First-principles data

Hf₃S₄Se₂ in No. 12 by PET-OMAD-S+D3(BJ) (machine-learned potential) (remark: without LO-TO splitting) -> highest zone-center phonon frequency 315 cm-1
Mn2PtNi in Pmmm by DFT-LDA (remark: doubtful; without LO-TO splitting) -> highest zone-center phonon frequency 295 cm-1
BaSr4O5 in Immm by MACE-MPA-0+D3(BJ) (machine-learned potential) (remark: without LO-TO splitting) -> highest zone-center phonon frequency 426 cm-1
D019 Mg₃Sn by DFT (PBE) (remark: without LO-TO splitting) -> highest zone-center phonon frequency 255 cm-1
iridium molybdenum oxide IrMoO₅ in No. 38 by DFT (PBE) (remark: without LO-TO splitting) -> highest zone-center phonon frequency 871 cm-1
VCoAg in Imm2 by DFT (PBE) (remark: doubtful; without LO-TO splitting) -> highest zone-center phonon frequency 266 cm-1
Au-In compound AuIn₄ in No. 68 by PET-OMat-S (machine-learned potential) (remark: without LO-TO splitting) -> highest zone-center phonon frequency 122 cm-1
lanthanum manganese arsenide LaMnAs in No. 129 by DFT (PBEsol) (remark: without LO-TO splitting) -> highest zone-center phonon frequency 278 cm-1